First-principles data

Na2BaSiTe4 [I-42m]
functional: DFT-PBEsol
remark: doubtful: the cell is unstable against strain in DFT
elastic constant C11: 43.54 GPa
elastic constant C12: 15.48 GPa
elastic constant C13: 12.88 GPa
elastic constant C33: 33.50 GPa
elastic constant C44: 7.94 GPa